Computed values

- Al_Hf–V_O pair at the 180° domain wall lying in the (010) plane of the polar o-phase (Pca2₁) of HfO₂, for a complex in the +1 charge state at (0, 0, 0) and (0.25, -0.25, 0.25) of the nonpolar parent cell, 3-fold oxygen site, one complex per 53 Å² of Pbca-like wall, tetragonal distortion inverted, polar layers in registry: r²SCAN+rVV10 smallest Al bond length, most stable domain-wall configuration 1.83 angstrom, q_Bader(Al) at the most stable domain-wall site 2.59 e, distance from Al to its nearest bonded neighbor in the preferred domain 1.83 angstrom, QTAIM (Bader) net charge of Al in its favored domain 2.59 e